Simulation summary

Ta9VMo6 (Cm), close pair / PET-OMat-S (machine-learned potential) / interaction energy of the pair (negative for attraction) -0.056 eV
Cu2Sb-type MnAlGe (P4/nmm) / LDA / density of states within about 0.4 eV of the Fermi level 0.638 states/eV per atom / spin polarisation near the Fermi level -45.72 % / largest spin moment on one atom 1.520 μB; vs measured: ordered moment = 1.7 μB (Cu2Sb type, for Mn, M(I) site)